Computed values

As1 Bi3 S3(010) surface (P2_1/m, No. 11), 6.2 Å thick film | r2SCAN+D3(BJ) | ionization potential 4.73 eV
B2 N1 Rh2 Sr1 (I4/mmm, No. 139), V_B⁰, 30-atom simulation cell | GGA-PBEsol | N(E) within ~0.4 eV of EF 0.499 states/eV per atom
Cs1 F1 H1 (C2/m, No. 12) | r²SCAN | calculated largest gap near EF 6.259 eV | calculated energy separation between the highest filled and lowest empty states 6.259 eV
NiAs-type MgSe(10-10) surface (P6_3/mmc, No. 194), 10.0 Å thick film | MACE-MPA-0+D3(BJ) (machine-learned potential) | surface energy 0.90 J m⁻²